Calculated properties

Within rev-vdW-DF2, cyclo[CH2CH2CH2CH2CH2CH2CHCH] adsorbed on Ir(100) (remark: this method missed its lab check) is found to have an adsorption energy E<sub>ads</sub> (negative = bound) of -2.04 eV and a formation energy referenced to gas-phase CH<sub>4</sub> and H<sub>2</sub> of 4.82 eV.
Within HSE06 ΔSCF on r²SCAN+rVV10 geometries, a Zr atom (bonded to 4 N, and to As of the surface) of intact adsorbed Zr(NMe2)4 on bare GaAs(110) (coverage 0.74 per nm²) (remark: its lab check passed, but had no case like this; its calibration, in a metal, may not carry over; less sure, as electrons probably drifted into a level that the hole pulls down; less sure for a transition metal in a compound) is found to have a Zr 3d5/2 core-level binding energy (CLBE, from the surface's pre-adsorption vacuum level, aligned to one measured peak) of 185.89 eV.
the second intermediate formed when the Si–N bond of the silicon nitride cluster model Si(NH<sub>2</sub>)<sub>2</sub>(OH)–NHSiH<sub>3</sub> is cleaved by acid hydrolysis with H<sub>3</sub>O⁺ in water (4 further explicit waters, etchant at 1 mol/L, associative path; at this point: adduct) was studied in B3LYP-D4/C-PCM, where its Si–N_LG distance (LG: leaving group) equals 1.737 Å.
the reaction [Ce(SO<sub>4</sub>)(H<sub>2</sub>O)<sub>7</sub>]²⁺ + SO<sub>4</sub>²⁻ ⇌ [Ce(SO<sub>4</sub>)<sub>2</sub>(H<sub>2</sub>O)<sub>5</sub>] + 2 H<sub>2</sub>O in aqueous solution (ligand, in any protonation state: sulfate) was studied in ωB97M-V/SMD//B3LYP-D4 with no outer waters (remark: this method missed its lab check; the method's mean absolute error on like measurements is 9.3 log units), where its log10 of the stability constant at 25 °C equals 16.7 and its standard-state reaction Gibbs free energy (25 °C) equals -95.3 kJ mol⁻¹.
Within ωB97M-V/SMD//B3LYP-D4 with 12 explicit outer waters, the aqueous [WOCl(OH)<sub>3</sub>(H<sub>2</sub>O)]⁻/[WCl(OH)<sub>5</sub>]²⁻ couple (remark: the method's mean absolute error on like measurements is 0.19 V) is found to have a standard electrode potential vs SHE of -1.37 V.
Within r²SCAN+rVV10//rev-vdW-DF2, the reaction CH3CCH* → CH2CCH* + H* on Al/Cu-terminated η2-CuAl(001) (axes b < c < a) (remark: not checked against measurements) is found to have a reaction energy for separately adsorbed reactants and products of 0.26 eV.
Zr on Hf's site next to Zr on Hf's site in monoclinic HfO2 (P21/c) (charge -1, spin 1/2, about C1 symmetry, nucleus: Zr with 7 O at 2.09 to 2.30 Å, part of the defect and with the most spin) was studied in HSE06 (remark: hardly checked against measurements for such a metal; the orbital term is left out, and may be large; the isotropic part lacks core polarization), where its b(⁹¹Zr) (axial hf coupling, A∥ = a + 2b) equals -10.5 MHz.
An ordered monolayer of the carboxylic acid C7H5F9O2 (R-COOH → RCOO* + H*, R = 1H,1H,2H,2H-perfluorohexyl, H* on a surface anion) on pristine α-Al<sub>2</sub>O<sub>3</sub>(0001) (packing density 3.41 molecules/nm², 2 per supercell) was studied in rev-vdW-DF2 (remark: this kind of calculation missed its lab check; such tilts were far too large), where its average chain tilt angle with respect to the surface normal equals 43 degrees.